Computed values

a-In-Ga-O (cation ratio In:Ga = 1:1), Ga atom (bonded to 4 O; 2.80 Å from the defect) at an O vacancy holding one H (charge +1; as H on metal; the missing O was bonded to 1 In and 2 Ga; nearest metals Ga at 1.7 Å, In at 2.2 Å, Ga at 2.8 Å, In at 3.4 Å and Ga at 3.6 Å) / r2SCAN (remark: not checked against measurements; a learned potential made the glass; includes a lasting rearrangement of the glass; without the cell's charged background, about 0.2 eV higher per unit of positive charge; with the core hole its sign may differ) / initial-state Ga 1s core-level shift (CLS) from the mean Ga binding energy in the defect-free film: 0.33 eV / Ga 1s binding energy shift without final-state effects, relative to the same atom in the absence of the defect: 0.09 eV
NiSi(010) (clean surface, Pnma indexing, b = shortest axis), surface Si atom (bonded to 4 Ni and Si, and to C of the adsorbate; 0.1 Å above the adsorbate-free surface's top heavy atom; one of 2 alike) beside intact adsorbed hexafluorobutadiene, coverage 0.89 per nm² / r2SCAN+rVV10 (remark: the thin slab distorts; the surface is metastable, as it has a lower form; at best metastable, as a reacted form is lower) / distance from Si to its nearest bonded Ni neighbour: 2.27 Å / maximum Si–Ni bond length: 2.43 Å / Si–Si bond length: 2.47 Å / d(Si–C_ads): 1.97 Å